Ba2Sr2Ag in P4/mmm, keeping the Ba2Sr2Cu lattice by HSE06 => density of states within about 0.2 eV of the Fermi energy 0.902 states/eV per atom
BaCu2Ga in R-3m by PBEsol => density of states within about 0.2 eV of the Fermi energy 0.527 states/eV per atom, average Fermi velocity 5.523 10⁵ m/s, intraband plasma frequency ωp (isotropic average) 5.063 eV, in-plane Drude plasma frequency 5.919 eV, ωp ∥ c 2.611 eV, (ρλ)_avg over directions 14.23 10⁻¹⁶ Ω m²